Calculated properties

Q: What does r2SCAN give for MnRh3In2 (No. 164)?
A: The mean Bader charge (Mn) is 0.85 e, the mean Bader charge (Rh) is -0.72 e and the mean Bader charge (In) is 0.66 e.